DFT results

* SrRuB₂O₆ in R3̄, #148: HSE calculated lowest direct bandgap 2.14 eV